Within r2SCAN+rVV10, rhombohedral Bi(0001)/rhombohedral InF3(01-12) is found to have a d_min (film–substrate) of 2.64 angstrom and an interface dipole potential step ΔV of -0.824 eV. cubic Co2MnSn(100)/cubic CaS(100) was studied in r2SCAN+rVV10, where its d_min (film–substrate) equals 2.58 angstrom and its interface dipole potential step ΔV equals 1.79 eV. Within r2SCAN+rVV10, cubic TbHg(100)/cubic BaSnO3(100) is found to have a d_min (film–substrate) of 2.15 angstrom and an interface dipole potential step ΔV of 2.03 eV. W(110) (Im-3m)/4H SiC(10-10) was studied in r2SCAN+rVV10, where its d_min (film–substrate) equals 2.07 angstrom and its interface dipole potential step ΔV equals 0.176 eV. cubic ZnSe(100)/cubic GaAs(100), fit 2 was studied in r2SCAN+rVV10, where its d_min (film–substrate) equals 2.39 angstrom and its interface dipole potential step ΔV equals 0.643 eV. trigonal BeF2(10-10)/trigonal GeO2(10-11) was studied in r2SCAN+rVV10, where its d_min (film–substrate) equals 1.48 angstrom. Within r2SCAN+rVV10, cubic FeCo(110)/monoclinic Y2Si2O7(110) is found to have a d_min (film–substrate) of 2.02 angstrom and an interface dipole potential step ΔV of 1.61 eV. Within r2SCAN+rVV10, cubic SrS(100)/SiO2(001) (P4_12_12) is found to have a d_min (film–substrate) of 2.09 angstrom. Within r2SCAN+rVV10, cubic TaN(100)/orthorhombic Mg2SiO4(100) is found to have a d_min (film–substrate) of 2.03 angstrom and an interface dipole potential step ΔV of 1.73 eV. Fm-3m Cu(111) on P21/c HfO2(10-1) was studied in r2SCAN+rVV10, where its d_min (film–substrate) equals 1.97 angstrom and its interface dipole potential step ΔV equals 0.719 eV. trigonal TiTe2(0001)/orthorhombic ZrSi2(010), fit 2 was studied in r2SCAN+rVV10, where its d_min (film–substrate) equals 2.87 angstrom and its Φ(TiTe2) − Φ(ZrSi2) equals 1.60 eV. tetragonal TiSb2(110)/cubic BeTe(110) was studied in r2SCAN+rVV10, where its d_min (film–substrate) equals 2.36 angstrom and its interface dipole potential step ΔV equals 0.209 eV. cubic TiIr3(100)/cubic ZnGa2O4(100) was studied in r2SCAN+rVV10, where its d_min (film–substrate) equals 1.82 angstrom and its interface dipole potential step ΔV equals -0.108 eV. Within r2SCAN+rVV10, cubic SrTiO3(110)/rhombohedral BiAlO3(11-20) is found to have a d_min (film–substrate) of 1.90 angstrom. Within r2SCAN+rVV10, tetragonal Si3Ge(112) [diamond structure (110)]/rhombohedral BiAlO3(11-20) is found to have a d_min (film–substrate) of 1.67 angstrom. Within r2SCAN+rVV10, cubic LaB6(111)/trigonal Se(10-10) is found to have a d_min (film–substrate) of 2.06 angstrom and an interface dipole potential step ΔV of -1.25 eV.